Simulation summary

r²SCAN gives Y3Zn7Ga4 in C2/m, No. 12 a K0 of 86 GPa.
r²SCAN gives Ca2MgCu3Ga4 in P-4m2 (remark: metallic, and in good metals electrons carry most of the heat) a ratio of bulk to shear moduli (K/G) of 2.34, a longitudinal speed of sound of 4.59 km/s, a speed of sound (transverse waves) of 2.39 km/s, an average elastic wave velocity vm of 2.68 km/s, a θD of 302 K and a κ_min of 0.75 W/(m K).
r²SCAN predicts that Sr3Al2TiO9 in P-3m1, No. 164 has a site-resolved magnetic moment (Ti) of -0.05 Bohr magnetons.
r2SCAN+rVV10 shifted to the HSE06 gap gives ZrNAt in Pmmn, No. 59 an index of refraction along a at a wavelength of 589 nm of 3.08, a refractive index along the b axis at 589 nm of 2.58 and a refractive index for 589 nm light polarised parallel to the c-axis of 2.63.
HSE06 predicts that SrPbZn2O2S2 in P3m1, No. 156 has a theoretical minimum direct energy gap of 3.37 eV, a theoretical band-gap energy (incl. SOC) of 3.16 eV and a theoretical spin-orbit-corrected direct band-gap energy of 3.19 eV.
r2SCAN+rVV10 gives AlHSe in Pnnm, No. 58 a minimum Al–H interatomic distance of 1.57 Å and a minimum Al–Se interatomic distance of 2.43 Å.
r2SCAN+rVV10 gives CsCdIn2Cl5 in I4/mcm, No. 140 a formation energy per atom of -1.43 eV/atom.
r²SCAN gives Ag8Au3 in C2/m, No. 12 a plasma frequency ωp of 7.84 eV, an RMS Fermi velocity of 12.7 ×10⁵ m/s, a ρ0 × λ of 10.4 ×10⁻¹⁶ Ω m², a lowest free-carrier plasma energy of 7.62 eV, a maximum Drude plasma frequency of 8.04 eV and a ρ0λ along the best axis of 9.90 ×10⁻¹⁶ Ω m².
r2SCAN+U gives gillespite-type SrCrSi4O10 a largest on-site spin moment (sphere-integrated) of 3.01 Bohr magnetons and an energy difference E_non-AM − EAM between the most stable non-altermagnetic and altermagnetic orders of -0.1 meV per magnetic atom.
r²SCAN predicts that Dy5Au2Bi in I4/mcm has a dysprosium 5d density of states at the Fermi energy per eV per dysprosium atom of 0.91, a gold 5d density of states at the Fermi energy per eV per gold atom of 0.076, a bismuth 6s density of states at the Fermi energy per eV per bismuth atom of 0.016 and a bismuth 6p density of states at the Fermi energy per eV per bismuth atom of 0.19.
r²SCAN gives ZrPTe in Immm, No. 71 a Fermi-level density of states g(EF) in the presence of SOC of 0.06 per eV per atom.
r²SCAN predicts that Th2Al2C3 in Pnnm, No. 58 has a Fermi-level density of states g(EF) in the presence of SOC of 0.06 per eV per atom.
r²SCAN gives KPbBrF2 in Cmcm, No. 63 an energy separation between the two highest valence bands of 0.00 eV.
r2SCAN+U predicts that LiIn2NpBr6 in P21/c, No. 14 has a modulus of the Np atomic spin moment with SO coupling of 3.65 Bohr magnetons and a total spin magnetic moment with spin-orbit coupling of 3.88 μB per formula unit.
HSE06 gives BaLa2CrN4 in Cmcm, No. 63 a theoretical energy band gap of 0.31 eV.
r²SCAN predicts that Sr2Pd6AlP in R-3m, No. 166 has a position of the reflectivity dip of 460 nm and a dip reflectance of 48 %.
r²SCAN gives alpha-nitrate of potash an elastic shear modulus of 9.1 GPa, an elastic modulus of 23.7 GPa, a Poisson's ratio σ of 0.30, a density ρ of 2.16 g/cm3, a bulk modulus of elasticity of 18.5 GPa and a Ranganathan–Ostoja-Starzewski anisotropy index of 0.41. In the lab, it shows a shear modulus of 7.17 GPa, a Young's modulus of 18.9 GPa, a Poisson's ratio of 0.32 and a density of 2.1 g/cm³ (niter, orthorhombic).
r²SCAN gives Y2MgCo2 in C2/c, No. 15 an yttrium 4d density of states at the Fermi energy per eV per yttrium atom of 0.33 and a cobalt 3d density of states at the Fermi energy per eV per cobalt atom of 0.38.
r²SCAN predicts that YAlGe in P-6m2, No. 187 has an electric field gradient Vzz at Ge of -2.03 ×10²¹ V/m², a quadrupole asymmetry parameter for germanium of 0.00, a Ge quadrupolar coupling magnitude of 9.63 MHz and a highest-frequency Ge NQR line of 1.61 MHz.
r²SCAN predicts that MgPtAu4 in C2/c, No. 15 has an Au–Au nearest-neighbor distance of 2.85 Å, a minimum Mg–Au interatomic distance of 2.86 Å and a minimum Pt–Au interatomic distance of 2.86 Å.
r²SCAN gives YCo2Ga2 in P4/nmm, No. 129 a d(log moment)/d(log volume) of 6.99 and a bulk modulus of elasticity of 98.2 GPa.
r²SCAN gives Hf2TiC2 in C2/m (remark: metallic, and in good metals electrons carry most of the heat) a ratio of bulk to shear moduli (K/G) of 1.41, a longitudinal speed of sound of 5.98 km/s, a speed of sound (transverse waves) of 3.61 km/s, an average elastic wave velocity vm of 3.99 km/s, a θD of 493 K and a κ_min of 1.3 W/(m K).
HSE06 gives In2ZrBr6 in P4/mnc, No. 128 a theoretical minimum direct energy gap of 2.93 eV and a theoretical band-gap energy (incl. SOC) of 2.87 eV.
r²SCAN gives Pd5AgGe in P4/mmm, No. 123 an average Bader volume of Pd of 16.7 Å3, an average Bader volume of Ag of 15.5 Å3 and an average Bader volume of Ge of 12.1 Å3.